## hydroxylated monoclinic HfO2(-111) slab carrying 2.3 terminal OH groups, 2.3 bridging OH groups and 2.3 H2O molecules per square nanometer of surface, F atom (bonded to Mo; accepting an H bond from O) of intact adsorbed MoF6, adsorption density 0.76 nm⁻²
r2SCAN on r2SCAN+rVV10 geometries results
remark: a bond of the surface opens
ground-state q_Bader(F): -0.55 e